Calculated properties

| Compound | Symmetry | System | Theory | Remark | Result | measured |
|---|---|---|---|---|---|---|
| Fe4Sn3Ge | P4/mmm | - | MACE-MPA-0 (machine-learned potential) | - | mean atomic volume 15.5 Å³ per atom | - |
| NbNi2Al3(110) slab | P4/mmm | thickness t = 8.1 Å | r²SCAN | - | electronic DOS in a window of about ±0.2 eV centered on the Fermi energy 0.608 states/eV per atom | - |
| Hf2RhAl3 | R-3m | - | MACE-MPA-0 (machine-learned potential) | - | elastic stiffness c44 88.37 GPa; ν_H 0.258 | - |
| In3Ga4PAs6 | R3m | neutral antisite gallium on the indium sublattice (site 1 of 3), supercell of 42 atoms | PBE0 | - | calculated width of the largest electronic gap close to E_F 1.217 eV; calculated gap between the highest occupied and lowest unoccupied levels 1.217 eV | - |
| MgCd3SeTe3 | P3m1 | neutral fluorine in an interstitial position, 32-atom cell, chemical potentials of the pure elements | LDA | doubtful: it includes the strain energy of another functional's geometry | formation energy E_f -3.15 eV | - |
| Ca5RhPd4 | P4/mmm | (110) surface, 9.9 Å film | rev-vdW-DF2 | - | work function 3.33 eV | - |
| CaRuNiSi2 | I-4m2 | sodium incorporated on the calcium sublattice, 1 out of 5 | PET-MAD-S 1.6 (machine-learned potential) | - | energy of substitution 1.55 eV | - |
| LaAlGe2 | Cmcm | - | HSE | - | calculated bandgap 0.00 eV | - |
| TaPt2(001) slab | Pnma | thickness t = 12.8 Å | HSE | - | work function 4.05 eV | - |
| Hf2VMo3Si3 | Amm2 | - | r²SCAN | - | mean atomic volume 15.6 Å³ per atom | - |
| SrCu4As2 | P42/mnm | neutral copper vacancy defect, supercell of 28 atoms | GGA-PBEsol | - | electronic DOS in a window of about ±0.4 eV centered on the Fermi energy 0.269 states/eV per atom | - |
| La2Sc4Ge3O2 | I4/mmm | - | r²SCAN | - | electronic DOS in a window of about ±0.4 eV centered on the Fermi energy 0.556 states/eV per atom | - |
| α-RuP4(010) slab | P21/c | thickness t = 11.6 Å | GW (G0W0@r2SCAN) | - | calculated bandgap 0.80 eV | bulk RuP4 (r, CdP4 type, P21/c): band gap 0.38 eV (powder, 300 to 500 K, thermal gap, twice the resistivity activation energy, resistivity vs temperature) |
| Ru3Rh3Co2 | R-3m | - | GGA-PBEsol | - | elastic stiffness c13 138.6 GPa; elastic stiffness c33 553.1 GPa; elastic stiffness c44 142.0 GPa; largest local magnetic moment (spin contribution) 1.531 Bohr magnetons; ν_H 0.258; longitudinal sound speed in the polycrystalline material 6.532 km s⁻¹ | - |
| Cu2SnCl6 | R3 | 2D form, 1 ML | HSE06+D3 | - | calculated bandgap 2.52 eV | - |
| MgLaPt4Al2 | R-3m | neutral La-on-Mg antisite, 32-atom cell | HSE | - | electronic DOS in a window of about ±0.4 eV centered on the Fermi energy 0.351 states/eV per atom | - |
| Fe5Al8 | I-43m | cobalt incorporated on the iron sublattice (12-fold site), 1 out of 10 | MACE-MPA-0 (machine-learned potential) | - | energy of substitution -0.27 eV | - |
| CoPt3(110) slab | P4/mmm | thickness t = 7.7 Å | WC | - | spin polarization around the Fermi energy -29.12 %; largest local magnetic moment (spin contribution) 2.070 Bohr magnetons | - |
| full-Heusler HfPd2Sn | - | - | MACE-MPA-0 (machine-learned potential) | without LO-TO splitting | highest Γ-point phonon frequency 152 cm⁻¹ | - |
| Sc3CoZn2(110) slab | P4/mmm | thickness t = 9.0 Å | LDA | - | net magnetization 0.00 μB per atom | - |
| Ba2CdSe2F2 | P-4m2 | oxygen incorporated on the fluorine sublattice (site 1 of 2), 1 out of 8 | LDA | doubtful: it includes the strain energy of another functional's geometry | energy of substitution 3.21 eV | - |
| MgLaCuZn(110) slab | F-43m | thickness t = 7.3 Å | MS-PBEl | - | work function 3.02 eV | - |
| SnSi2N4 | Cc | neutral tin vacancy defect, supercell of 28 atoms | r²SCAN | - | total spin moment m_s of the cell 4 Bohr magnetons | - |
| ilmenite-type ZnTiO3 | R-3 | (10-11) surface, 16.7 Å film | HSE | - | CBM depth below vacuum 3.10 eV | - |